Calculated properties

compound & symmetry & case & functional & result & measured \\
\hline
HfSi & Cmmm, #65 & - & DFT-LDA & density 10.33 g/cm³; mean distance to the closest neighbouring atom 2.701 Å; lattice parameter along the a axis 3.828 Å; b lattice parameter 4.550 Å; c-axis length 3.812 Å; mean bond length between the Hf site and its 12 nearest neighbours 2.881 Å & HfSi (FeB type, Pnma): density 10.27 g/cm³ \\
Ag2Cu3NiSn2 & Pm & -3.6% biaxial strain in the (001) plane, other dimensions held & DFT (PBE) & mean distance to the closest neighbouring atom 2.608 Å; shortest Cu–X distance (X in the first shell) 2.543 Å; longest Cu bond length in the first coordination shell 3.122 Å & - \\
Bi3Ta3Te4Se2 & P3m1 & - & PBE+D3(BJ) & volume per atom 27.3 Å³ per atom & - \\
CaRuO3 & Cmcm & - & DFT (PBEsol) & DOS near E$_{F}$ (about ±0.2 eV) 0.670 states/eV per atom & - \\